| Crystal | Case | Method | Remark | TS energy shift, covered minus clean surface, gas-referenced [eV] |
|---|---|---|---|---|
| reaction Ru(dmbd)(CO)3* → Ru(CO)3* + dmbd* on Ru(10-15) precovered with 11.8 H per nm² | 1.69 nm² cell, dmbd: 2,3-dimethylbutadiene | RPBE//rev-vdW-DF2 | the clean surface was searched harder than the layer; DFT didn't follow the whole path; it binds differently on the clean surface | 2.67 |
| surface reaction Al(CH₃)₂Cl(ads) → Al(CH₃)₂(ads) + Cl(ads) on IrAl(110) (Al/Ir termination, Al precoverage 3.9 nm⁻²) | 1.02 nm² surface supercell | optB88-vdW//rev-vdW-DF2 | the same calculation in rev-vdW-DF2 missed its lab check on clean surfaces' barriers; the clean surface's value is doubtful | -0.13 |